Calculated properties

1. IrBr3Cl [Cc, no. 9]: r²SCAN+rVV10 plasma frequency 0.45 eV, rms Fermi velocity 0.80 ×10⁵ m/s, resistivity times mean free path 236 ×10⁻¹⁶ Ω m², lowest plasma frequency 0.36 eV, highest plasma frequency 0.55 eV, resistivity times mean free path along best axis 197 ×10⁻¹⁶ Ω m²
2. Sn4AuSr [Cmcm, no. 63]: r²SCAN plasma frequency 5.15 eV, rms Fermi velocity 8.39 ×10⁵ m/s, resistivity times mean free path 16.6 ×10⁻¹⁶ Ω m², lowest plasma frequency 2.29 eV, highest plasma frequency 6.51 eV, resistivity times mean free path along best axis 10.9 ×10⁻¹⁶ Ω m²
3. PtPdLi2H6 [R-3, no. 148]: r²SCAN plasma frequency 5.30 eV, rms Fermi velocity 9.34 ×10⁵ m/s, resistivity times mean free path 16.4 ×10⁻¹⁶ Ω m², lowest plasma frequency 5.29 eV, highest plasma frequency 5.31 eV, resistivity times mean free path along best axis 16.4 ×10⁻¹⁶ Ω m²
4. Heusler Fe2CrGa [Fm-3m]: r²SCAN plasma frequency 3.39 eV, rms Fermi velocity 3.23 ×10⁵ m/s, resistivity times mean free path 14.9 ×10⁻¹⁶ Ω m²
5. La8Cu2Au [C2/m]: r²SCAN plasma frequency 2.47 eV, rms Fermi velocity 3.08 ×10⁵ m/s, resistivity times mean free path 26.3 ×10⁻¹⁶ Ω m², lowest plasma frequency 1.94 eV, highest plasma frequency 2.71 eV, resistivity times mean free path along best axis 21.6 ×10⁻¹⁶ Ω m²
6. Al3AgNi2 [P4/mmm, no. 123]: r²SCAN plasma frequency 6.66 eV, rms Fermi velocity 8.56 ×10⁵ m/s, resistivity times mean free path 9.74 ×10⁻¹⁶ Ω m², lowest plasma frequency 6.61 eV, highest plasma frequency 6.69 eV, resistivity times mean free path along best axis 9.52 ×10⁻¹⁶ Ω m²
7. Pd2SrBa2 [P4/mbm, no. 127]: r²SCAN plasma frequency 1.44 eV, rms Fermi velocity 3.09 ×10⁵ m/s, resistivity times mean free path 76.7 ×10⁻¹⁶ Ω m², lowest plasma frequency 1.29 eV, highest plasma frequency 1.51 eV, resistivity times mean free path along best axis 70.8 ×10⁻¹⁶ Ω m²
8. Ag5Sb [Amm2, no. 38]: r²SCAN plasma frequency 6.21 eV, rms Fermi velocity 9.83 ×10⁵ m/s, resistivity times mean free path 13.5 ×10⁻¹⁶ Ω m², lowest plasma frequency 5.90 eV, highest plasma frequency 6.66 eV, resistivity times mean free path along best axis 11.8 ×10⁻¹⁶ Ω m²
9. PdLi3 [Fm-3m, no. 225]: r²SCAN plasma frequency 5.74 eV, rms Fermi velocity 8.46 ×10⁵ m/s, resistivity times mean free path 13.3 ×10⁻¹⁶ Ω m²
10. TaTi3 [Cmcm, no. 63]: r²SCAN plasma frequency 4.21 eV, rms Fermi velocity 3.31 ×10⁵ m/s, resistivity times mean free path 9.71 ×10⁻¹⁶ Ω m², lowest plasma frequency 3.93 eV, highest plasma frequency 4.57 eV, resistivity times mean free path along best axis 8.13 ×10⁻¹⁶ Ω m²
11. NiFeSc2C [P4/mmm, no. 123]: r²SCAN plasma frequency 3.37 eV, rms Fermi velocity 3.10 ×10⁵ m/s, resistivity times mean free path 14.5 ×10⁻¹⁶ Ω m², lowest plasma frequency 2.63 eV, highest plasma frequency 4.49 eV, resistivity times mean free path along best axis 8.82 ×10⁻¹⁶ Ω m²
12. Rh3MnTi2 [Cmmm, no. 65]: r²SCAN plasma frequency 4.07 eV, rms Fermi velocity 4.30 ×10⁵ m/s, resistivity times mean free path 13.4 ×10⁻¹⁶ Ω m², lowest plasma frequency 3.02 eV, highest plasma frequency 5.37 eV, resistivity times mean free path along best axis 7.61 ×10⁻¹⁶ Ω m²